crystal, system, functional, remark, "estimated outward translational kinetic energy of emitted SiF₂O far from the surface, given a recoil of 17.83 eV [eV]"
α-quartz SiO2(0001) with 9.7 F per nm², "recoil ejection of SiF2 from the surface, kick along the outward normal to the group SiF2 as a whole, which has 2 Si-O bonds to the surface and whose Si lies 1.29 Å below the highest atom, 1.44 nm² cell at 0 K", r2SCAN molecular dynamics, "not checked against measurements; may be off, as the trajectory didn't conserve energy well", 0.08